DFT results

formula & space group & case & functional & remark & result \\
\hline
AsRhZr & P-62m, no. 189 & (10-10)-oriented surface, 5.7 Å slab & DFT (r2SCAN) & doubtful: the cells may differ in a second way, such as a distortion that only some of them made, so their differences needn't come from the stated change & density of states within about 0.2 eV of the Fermi level 0.806 states/eV per atom \\
HfSe2TaTe2 & P2/m, no. 10 & - & r2SCAN+D3(BJ) & - & density of states within about 0.4 eV of the Fermi level 0.401 states/eV per atom \\